{"compound": "tetragonal Ir2Co3", "space_group": "I4/mmm, no. 139", "method": "r²SCAN", "remark": "doubtful", "frequency of the lowest Γ-point optical mode (negative values denote imaginary frequencies) [1/cm]": 114.3}
{"compound": "tetragonal SrRhAuGa2", "space_group": "P4/nmm, no. 129", "system": "neutral antisite gallium on the strontium sublattice, 30-atom supercell, elemental reference states", "method": "r²SCAN", "formation energy E_f [eV]": 2.78}
{"compound": "tetragonal Ti2Mo2Ru", "space_group": "I4/mmm, no. 139", "method": "PBEsol", "compression modulus [GPa]": 222}
{"compound": "orthorhombic HfRhSi", "space_group": "Pnma, no. 62", "method": "r2SCAN+SOC", "D(E) averaged from about 0.4 eV below to about 0.4 eV above E_F [states/eV per atom]": 0.577}
{"compound": "Zn3V2O8", "space_group": "Cmce", "system": "W substituting for Zn (site 2 of 2), 1 in 6", "method": "r²SCAN", "remark": "doubtful", "largest atomic spin magnetic moment [μB]": 0.882}
{"compound": "SrRhGa", "space_group": "P4/nmm", "system": "(101) surface, 15.0 Å film", "method": "r2SCAN+SOC", "remark": "doubtful: it includes the strain energy of another functional's geometry", "surface energy per unit area [J/m²]": 1.06}
{"compound": "tetragonal Ca4Pd2N(1 0 0) slab", "space_group": "I4/mmm, no. 139", "system": "slab thickness = 11.7 Å", "method": "HSE06", "remark": "doubtful: it includes the strain energy of another functional's geometry", "surface energy per unit area [J/m²]": 0.62}
{"compound": "cubic MgNbCo2(1 1 0) slab", "space_group": "Fm-3m, no. 225", "system": "slab thickness = 4.2 Å", "method": "PBEsol", "D(E) averaged from about 0.2 eV below to about 0.2 eV above E_F [states/eV per atom]": 0.943, "largest atomic spin magnetic moment [μB]": 0.000}
{"compound": "RbAu2PSe4", "space_group": "I222", "system": "(010) surface, 16.0 Å film", "method": "GAM", "electron affinity χ [eV]": 3.44}
{"compound": "4Hb-TaS2", "system": "selenium on the sulfur site (site 1 of 2), site fraction 1/24", "method": "r2SCAN+D3(BJ)", "remark": "doubtful", "c-axis lattice parameter [Å]": 23.81}
{"compound": "monoclinic Ga2TeSe", "space_group": "C2/m, no. 12", "system": "nanosheet, 2-layer-thick film", "method": "PBEsol+D3(BJ)", "electron affinity χ [eV]": 3.86}
{"compound": "rhombohedral Li2NbOsO6", "space_group": "R-3, no. 148", "system": "tantalum on the osmium site, site fraction 1/4", "method": "PBEsol", "remark": "not the ground state", "D(E) averaged from about 0.4 eV below to about 0.4 eV above E_F [states/eV per atom]": 0.295, "spin polarisation near the Fermi level [%]": 16.22, "net spin magnetisation per cell [μB]": 5.513, "largest atomic spin magnetic moment [μB]": 0.748}
{"compound": "monoclinic MgHg2Zn2Te5", "space_group": "Cm, no. 8", "system": "neutral antisite zinc on the mercury sublattice (site 1 of 2), 30-atom supercell, elemental reference states", "method": "HSE06", "remark": "doubtful: it includes the strain energy of another functional's geometry", "formation energy E_f [eV]": -0.73}
{"compound": "In2Ti2O7", "space_group": "C2/m", "system": "(110) surface, 10.4 Å film", "method": "HSE06", "calculated min. direct gap [eV]": 4.607}
{"compound": "LaYAu4", "system": "slab model of the (101) surface, thickness: approx. 10 Å", "method": "PBEsol", "workfunction [eV]": 4.34}
{"compound": "YAg2In", "system": "slab model of the (110) surface, approximately 10 Å thick, with Cu on the outermost Ag sites", "method": "HSEsol", "calculated electronic band gap [eV]": 0.00}